transition-state theory on rev-vdW-DF2//r²SCAN+rVV10 predicts that the reaction O-H* + MoO2Cl2 → O-MoO2Cl* + HCl at a full inhibitor layer of tris(dimethylamino)(methyl)silane (bound by SiMe(NMe2)3 + H* → SiC5H15N2* + C2H7N; 1.4 per nm²), less one molecule per cell, on amorphous SiO2 with 4.1 OH per nm² (1.45 nm² cell, gas at 10 Pa) (remark: not checked against measurements; one patch of a glass that a learned potential made; the slab has a lower form; with estimated vibrations) has an Arrhenius activation energy at 400 °C, relative to the adsorbed state of 0.70 eV, a log10 k_fwd (k_fwd in s⁻¹, adsorbed reactant) at 400 °C of 8.0, a base-10 logarithm of the reverse rate coefficient in s⁻¹ at 400 °C of 8.8, an Arrhenius activation energy for product desorption into the gas phase at 400 °C of 0.49 eV, a log10(k_des/s⁻¹) of the gaseous product at 400 °C of 12.3 and a decadic logarithm of the reaction probability per incident molecule at 400 °C of -5.3. transition-state theory on r²SCAN+rVV10 predicts that the reaction Zr(NMe2)4 → C8H23N4Zr* + H* (by C-H scission; Zr(NMe2)4 = tetrakis(dimethylamido)zirconium) at a full inhibitor layer of bis(dimethylamino)dimethylsilane (bound by SiMe2(NMe2)2 → SiC4H12N* + C2H6N*; 1.3 per nm²) on bare W(110) (1.48 nm² cell, gas at 10 Pa) (remark: not checked against measurements; with estimated vibrations) has an Arrhenius activation energy at 250 °C, relative to the adsorbed state of 1.30 eV, a log10(A / s⁻¹) for the reaction from the adsorbed state at 250 °C of 8.0, a log10 k_fwd (k_fwd in s⁻¹, adsorbed reactant) at 250 °C of -4.6 and a decadic logarithm of the reaction probability per incident molecule at 250 °C of -17.0. transition-state theory on HSE06-D3(BJ)//r²SCAN+rVV10 predicts that the reaction OH* + Hthd → thd* + H2O (Hthd = 2,2,6,6-tetramethyl-3,5-heptanedione (enol)) on amorphous Al2O3 with 7.2 OH per nm² (2.22 nm² cell, gas at 10 Pa) (remark: r2SCAN+rVV10 missed its lab check on sticking probabilities; one patch of a glass that a learned potential made; the slab has a lower form) has an Arrhenius activation energy at 250 °C, relative to the adsorbed state of 0.58 eV, a log10 k_fwd (k_fwd in s⁻¹, adsorbed reactant) at 250 °C of 6.5, a base-10 logarithm of the reverse rate coefficient in s⁻¹ at 250 °C of 9.4 and a decadic logarithm of the reaction probability per incident molecule at 250 °C of -0.1. transition-state theory on rev-vdW-DF2//r²SCAN+rVV10 gives the reaction [C2H3O2]* + Mo(C6H6)2 → [C2H3O2]Mo(C6H6)* + C6H6 at a full inhibitor layer of acetic acid (bound by AcOH + NH2* → C2H3O2* + NH3; 4.3 per nm²), less one molecule per cell, on amorphous Si3N4 surface with 4.3 NH2 nm⁻² and 4.3 NH nm⁻² (1.16 nm² surface unit cell, gas-phase pressure of 10 Pa) (remark: not checked against measurements; from a constrained structure, not a true saddle; its edge-sharing tetrahedra may be unusually reactive; one patch of a glass that a learned potential made; the slab has a lower form; the true top may be higher; with estimated vibrations) an Arrhenius activation energy at 250 °C, relative to the adsorbed state of 0.70 eV and a log10 k_fwd (k_fwd in s⁻¹, adsorbed reactant) at 250 °C of 5.5. transition-state theory on r²SCAN+rVV10 gives the reaction Hf(MeCp)2Me(OMe) → C14H19HfO* + H* (by C-H scission; Hf(MeCp)2Me(OMe) = methoxo(methyl)bis(methylcyclopentadienyl)hafnium) at a full inhibitor layer of aniline (bound by aniline → C6H6N* + ½ H2; 1.9 per nm²) on bare Ru(0001) (1.57 nm² cell, gas at 10 Pa) (remark: not checked against measurements; with estimated vibrations) an Arrhenius activation energy at 250 °C, relative to the adsorbed state of 0.29 eV, a log10(A / s⁻¹) for the reaction from the adsorbed state at 250 °C of 10.5, a log10 k_fwd (k_fwd in s⁻¹, adsorbed reactant) at 250 °C of 7.7, a base-10 logarithm of the reverse rate coefficient in s⁻¹ at 250 °C of 4.9 and a decadic logarithm of the reaction probability per incident molecule at 250 °C of -1.4. transition-state theory on optB88-vdW//r²SCAN+rVV10 gives the reaction HfCl4 → HfCl3* + Cl* at a full inhibitor layer of acetylacetone (enol) (bound by Hacac → C5H7O2* + ½ H2; 2.7 per nm²) on bare Cu(111) slab (1.48 nm² surface unit cell, gas-phase pressure of 10 Pa) (remark: not checked against measurements; the inhibitors move aside, over an unknown barrier; with estimated vibrations) an Arrhenius activation energy at 250 °C, relative to the adsorbed state of 0.27 eV, a log10 k_fwd (k_fwd in s⁻¹, adsorbed reactant) at 250 °C of 10.5, a base-10 logarithm of the reverse rate coefficient in s⁻¹ at 250 °C of 4.4 and a decadic logarithm of the reaction probability per incident molecule at 250 °C of 0.0.